When orthorhombic SrV2O6(001) on cubic AlAs(110) is calculated with r2SCAN+rVV10, the W_sep is 0.64 J/m^2, the shortest interfacial contact distance is 1.80 Å and the interface dipole is -1.26 eV.
We ran r2SCAN+rVV10 on Heusler Co2MnSn(100) on tetragonal ThOSe(001) (remark: this method failed a lab check: work of separation) and found that its W_sep is 2.33 J/m^2.
When Se in place of Ge or Si at the interface of Si0.5Ge0.5 on Si(110) (1.19×10¹⁴ per cm²) is calculated with DFT (r2SCAN) (remark: the alloy is an ordered stand-in), the energy at the Ge site in the second atomic layer of Si0.5Ge0.5 relative to the main interface site is 0.03 eV and the E_rel (Ge site, Si0.5Ge0.5 interior, main interface site = 0) is 0.00 eV.
We ran r2SCAN+rVV10 on tetragonal Sn(100) on hexagonal InN(11-20) (remark: this method failed a lab check: work of separation) and found that its W_sep is 1.60 J/m^2.